Calculated properties

* InGaZnO4 in P2/m, Sn on In's site next to a vacancy of In, Ga and Zn ordered in rows, charge -1, spin 1/2, on the In site with 6 O at a mean 2.19 Å and the In site with 6 O at a mean 2.19 Å, about C1 symmetry, nucleus: Zn with 5 O at 1.97 to 2.20 Å, 2.02 Å from the atom with the most spin: PBEsol on HSE06 geometries (remark: the isotropic part lacks core polarization) ⁶⁷Zn Fermi contact parameter a -23.1 MHz, ⁶⁷Zn anisotropic hyperfine constant b (A∥ = a + 2b) 5.81 MHz
* zincite (zinc oxide), Cu–N complex (CuZn–NO), charge 0, spin 1, about C1 symmetry, nucleus: Zn with 3 O at 1.96 Å and 1 N at 2.06 Å, 3.16 Å from the atom with the most spin: DD-PBE0 on HSE06 geometries (remark: the isotropic part lacks core polarization) ⁶⁷Zn Fermi contact parameter a 3.64 MHz, ⁶⁷Zn anisotropic hyperfine constant b (A∥ = a + 2b) 4.16 MHz